DFT results

MACE-MPA-0 (machine-learned potential) run on monoclinic Ga3Al3N5P (No. 8), +1.5% isotropic strain within the (001) plane finished: strain energy = 4.424 meV per atom, average of the two in-plane principal stresses (tension taken as positive) = 3.676 GPa
PET-OMAD-S (machine-learned potential) run on In5PAs4 (R3m), +3.38% shear strain between [11-20] and [1-100] finished: strain energy = 2.927 meV per atom, shearing stress = 0.987 GPa
SevenNet-0 (machine-learned potential) run on monoclinic lanthanum yttrium cobalt phosphide LaYCo4P4 (No. 12), +2% biaxial strain in (001), no Poisson relaxation finished: strain energy = 9.520 meV per atom, average of the two in-plane principal stresses (tension taken as positive) = 4.926 GPa
PET-OMAD-S (machine-learned potential) run on tetragonal hafnium zirconium tantalum oxide HfZr2TaO8 (No. 115), -2% isotropic strain within the (100) plane finished: strain energy = 9.570 meV per atom, average of the two in-plane principal stresses (tension taken as positive) = -7.106 GPa
GGA-PBE run on tetragonal intermetallic BaSrBi6 (No. 123), -3% uniaxial strain parallel to [100] (remark: doubtful) finished: strain energy = 1.127 meV per atom
DFT-LDA run on trigonal H2CdO2 (No. 164), -2.4% isotropic strain within the (0001) plane finished: strain energy = 5.637 meV per atom, average of the two in-plane principal stresses (tension taken as positive) = -4.280 GPa
PET-OMAD-S (machine-learned potential) run on InB2N3 (Cmc21), -0.75% biaxial strain in the (100) plane finished: strain energy = 2.090 meV per atom, average of the two in-plane principal stresses (tension taken as positive) = -5.439 GPa
Stillinger-Weber (force field) run on orthorhombic Zn2Cd4SeTe5 (No. 25), +2.4% biaxial strain in (010), no Poisson relaxation finished: strain energy = 12.00 meV per atom, average of the two in-plane principal stresses (tension taken as positive) = 2.496 GPa
PET-MAD-S 1.6 (machine-learned potential) run on Pb2MgSe2Te (P-3m1), +2.4% uniaxial strain along [0001], other dimensions held finished: strain energy = 4.117 meV per atom, applied uniaxial stress (σ > 0 for tension) = 1.929 GPa
r²SCAN run on beta′-MoO3 (P21/c), +1% biaxial strain in the (001) plane (remark: doubtful: the cell may not be fully relaxed) finished: strain energy = 1.439 meV per atom, average of the two in-plane principal stresses (tension taken as positive) = 0.811 GPa
GGA-PBE run on monoclinic tantalum tungsten titanium carbide Ta4WTi2C7 (No. 8), -2.4% isotropic strain within the (001) plane finished: strain energy = 25.86 meV per atom, average of the two in-plane principal stresses (tension taken as positive) = -16.32 GPa
GGA-PBE run on tetragonal In3AsSb2 (No. 139), -4.5% biaxial strain in (001), no Poisson relaxation finished: strain energy = 54.90 meV per atom, average of the two in-plane principal stresses (tension taken as positive) = -7.790 GPa
GGA-PBEsol run on trigonal lutetium gallium oxide LuGaO3 (No. 156), -3.6% biaxial strain in (0001), no Poisson relaxation finished: strain energy = 45.33 meV per atom
EAM (force field) run on tetragonal intermetallic TiMo3Co8 (No. 115), -1% isotropic strain within the (001) plane finished: strain energy = 1.897 meV per atom, average of the two in-plane principal stresses (tension taken as positive) = -2.371 GPa
PET-OMat-S (machine-learned potential) run on TaSe2, sheet, +2% biaxial strain in its plane finished: strain energy = 11.21 meV per atom, mean in-plane 2D stress (positive = tensile) = 2.376 N/m
GGA-PBEsol run on trigonal intermetallic Co2Cu (No. 164), +2% isotropic strain within the (0001) plane (remark: doubtful) finished: strain energy = 10.97 meV per atom
r²SCAN run on Ge5SiN8 (I-4), +4.5% shear strain between [100] and [001] finished: strain energy = 11.88 meV per atom, shearing stress = 7.714 GPa
GFN1-xTB (tight binding) run on Ga2TiO5 (C2/c), +0.8% uniaxial strain along [010] finished: strain energy = 0.396 meV per atom, applied uniaxial stress (σ > 0 for tension) = 1.584 GPa
CHGNet 0.3.0 (machine-learned potential) run on rhombohedral lithium tantalum niobium oxide Li2TaNbO6 (No. 146), +1% isotropic strain within the (11-20) plane finished: strain energy = 1.294 meV per atom, average of the two in-plane principal stresses (tension taken as positive) = 1.853 GPa
PBE+D3(BJ) run on chalcopyrite ZnGeAs2 (I-42d), -2% uniaxial strain along [001] finished: strain energy = 1.928 meV per atom, applied uniaxial stress (σ > 0 for tension) = -1.328 GPa
MACE-MPA-0+D3(BJ) (machine-learned potential) run on monoclinic magnesium zinc chloride MgZnCl4 (No. 12), +0.8% isotropic strain within the (100) plane finished: strain energy = 0.783 meV per atom, average of the two in-plane principal stresses (tension taken as positive) = 0.730 GPa
PET-OMat-S (machine-learned potential) run on monoclinic Ti4Si3Ge (No. 10), -1% isotropic strain within the (001) plane finished: strain energy = 1.525 meV per atom, average of the two in-plane principal stresses (tension taken as positive) = -1.661 GPa
DFT-LDA run on Pb2ZrTiO6 (Pmm2), +0.75% biaxial strain in the (010) plane finished: strain energy = 1.062 meV per atom, average of the two in-plane principal stresses (tension taken as positive) = 1.604 GPa
DFT-LDA run on stishovite (SiO2) (P42/mnm), -3.6% uniaxial strain along [110] finished: strain energy = 21.15 meV per atom, applied uniaxial stress (σ > 0 for tension) = -25.75 GPa